Simulation summary

| crystal | system | method | remark | length of the new H-Zr bond in the product [Å] |
|---|---|---|---|---|
| fluorinated monoclinic ZrO2(-111), with 18.0 F per nm² | ligand transfer F* + SiHCl(CH3)2 → H* + SiFCl(CH3)2, which hands H to a top Zr atom (originally bonded to 5 F and 3 O), 1.33 nm² cell | r2SCAN+rVV10 | the product has a lower form; the starting site has a lower form; the surface is metastable, as it has a lower form | 1.83 |